We ran r2SCAN-D4//ωB97X-D3(BJ) on the gas-phase dissociative ionization e⁻ + Hf(iPr)(NMe2)3 → Hf(iPr)(NMe2)2⁺ (rearranged) + NMe2 + 2 e⁻ (remark: not checked against measurements) and found that its thermochemical threshold at 0 K is 9.28 eV.
When an O vacancy near the SiO2/Si(001) interface (model 3) (2.0 Å into the amorphous SiO2 from interface 1, total charge +1, reaction: among the atoms of Si-H-Si, a step that breaks Si-H and forms Si-Si and O-H) is calculated with r2SCAN meta-GGA (remark: one path at one site in one model; the products have a lower arrangement; not checked against measurements), the total-energy change from initial to final state is 1.05 eV.
When 3C-SiC (F-43m) with Se on 3.12% of the Si sites (1.5×10²¹ cm⁻³) (periodic array of neutral dopants, at the undoped r2SCAN lattice, site symmetry -43m, no spin-orbit coupling) is calculated with HSE06 on r2SCAN geometries (remark: this method missed its lab check; another form is close in energy, and other methods may prefer it), the m*_e,opt of the undoped host in the RBA at matched carrier density is 0.402 m_e and the unscreened plasmon energy of the undoped host at matched electron density in the rigid-band approximation (RBA) is 3.22 eV.
When the scandium-vacancy pair (Sc(Mg)–V(Mg)) in MgO (charge +2, spin 3/2, about C2v symmetry, nucleus: Sc with 6 O at 2.05 to 2.17 Å, part of the defect, 3.57 Å from the atom with the most spin) is calculated with DD-PBE0 on HSE06 geometries (remark: transition-metal guests' couplings missed their lab check), the isotropic ⁴⁵Sc hyperfine coupling constant A_iso is -0.14 MHz and the anisotropic hyperfine constant b of ⁴⁵Sc (A∥ = a + 2b) is 0.16 MHz.
We ran HSE06 hybrid DFT on an N vacancy with added H near the interface of HfO2 on GaN(0001) (1.5 Å into the GaN from interface 1, the Ga face, (0001), of GaN against HfO2) (remark: one site in one model; a metastable level; includes a wider rearrangement of the stack; its depth differs with its charge; this method missed its lab check) and found that its +1/0 CTL relative to the GaN VBM is 2.39 eV and its -1/-2 CTL relative to the GaN VBM is 3.18 eV.
When the reaction Mo((CH3)3CNH2)((CH3)3CN)(NH)* → Mo((CH3)3CN)(NH)* + (CH3)3CNH2* on Mo/N-terminated β-Mo2N(001) is calculated with harmonic transition-state theory on RPBE//rev-vdW-DF2, the 200 °C forward rate constant, log10(k/s⁻¹) is 11.2, the 300 °C forward rate constant, log10(k/s⁻¹) is 11.8 and the 400 °C forward rate constant, log10(k/s⁻¹) is 12.2.
We ran LC-ωPBE-D3(BJ)/SMD//B3LYP-D4 on the aqueous-phase HF attack that cleaves the Ga–O bond of the Ga-silicate model cluster Ga(OH)2(H2O)-OSi(OH)3 (3 further explicit waters, etchant at 1 mol/L, a path on which the metal first binds the new group) (remark: this method missed its lab check; the change with temperature is unreliable; the metal has fewer neighbors than in many solids, so may react far more easily than its film; the metal may hold too few waters; ωB97M-V's barriers on metals are below measured ones; forms with a further bridge, which can be much lower, were left out) and found that its log10 k (Eyring, per bond, k in s⁻¹, 80 °C, 1 M etchant) is 7.8.
We ran RPBE//rev-vdW-DF2 on dissociation of adsorbed Si2H6 into 2 adsorbed SiH3 on Rh(211) at a Cl precoverage of 5.6 nm⁻² (1.07 nm² cell) (remark: not checked against measurements; an adsorbed state may be short-lived; only a state on top of the layer, and a chemisorbed one may have been missed; it may split as it lands) and found that its reaction energy with each species adsorbed separately is -2.56 eV.
We ran r2SCAN ΔSCF on r2SCAN+rVV10 geometries on a C atom (in C2H3O2; bonded to 3 H and C) of reacted acetic acid (split into C2H3O2 (on In) and H (on O)) on hydroxylated bixbyite In2O3(111), with 3.4 bridging OH per nm² (coverage 0.56 per nm²) (remark: not checked against measurements; other products may be lower) and found that its C 1s core-level shift with respect to C bound to 3 H and another C in gaseous AcOH is -1.57 eV, its ΔBE_initial-state(C 1s) vs. C bonded to 3 H and C in AcOH(g) is -0.36 eV and its final-state contribution to the C 1s core-level shift relative to C bonded to 3 H and C in gas-phase AcOH is -1.21 eV.
When a C atom (bonded to H and 2 C) of intact adsorbed hexafluoroacetylacetone (enol) on clean β-Ga2O3(010) surface (coverage 0.73 per nm²) is calculated with HSE06 ΔSCF on r2SCAN+rVV10 geometries (remark: its lab check passed, but had no case like this; the surface is metastable, as it has a lower form; at best metastable, as a reacted form is lower; a bond of the surface opens), the C 1s BE (vs. E_vac of the adsorbate-free surface, one-point calibration to experiment) is 290.93 eV.
We ran r2SCAN ΔSCF on r2SCAN+rVV10 geometries on an N atom (bonded to N and C, and to Si of the surface) of intact adsorbed benzotriazole on uncovered (111) face of CoSi2 with a terminal silicon–cobalt–silicon trilayer (coverage 0.91 per nm²) (remark: not checked against measurements) and found that its core-level N 1s binding-energy shift (relative to N bonded to N and C in gaseous benzotriazole, after adding the adsorbate-free surface's work function) is 0.12 eV, its initial-state part of the N 1s shift (relative to N bonded to N and C in gaseous benzotriazole, after adding the adsorbate-free surface's work function) is 3.37 eV and its final-state (screening) part of the N 1s shift (relative to N bonded to N and C in gaseous benzotriazole, after adding the adsorbate-free surface's work function) is -3.25 eV.
When the chlorine-zirconium pair (Cl(O)–Zr(Al)) in alpha-Al2O3 in R-3c, rhombohedral (charge +1, spin 1/2, about C1 symmetry, nucleus: Al with 5 O at 1.77 to 2.03 Å and 1 Cl at 2.13 Å, 4.09 Å from the atom with the most spin) is calculated with r2SCAN on HSE06 geometries, the Voronoi spin population of the atom is 0.012 electrons.